First-principles data

rev-vdW-DF2 predicts that V$_{2}$CoNiSi$_{8}$ (R3m) (biaxial ε$_{∥}$ = +2%, (0001) plane) has a density of electronic states g(E) within roughly 0.4 eV on either side of the Fermi level of 0.483 states/eV per atom, an energy difference ΔE with respect to the unstrained lattice of 10.38 meV atom⁻¹ and an average in-plane stress (tensile positive) of 5.479 GPa. HSE06@PBE predicts that anti-Ruddlesden-Popper Sr$_{4}$P$_{2}$O has a calculated electronic band gap of 2.06 eV.